Calculated properties

DFT (LDA) run on BiS₃Sb (Cm) finished: theoretical minimum direct band gap = 0.466 eV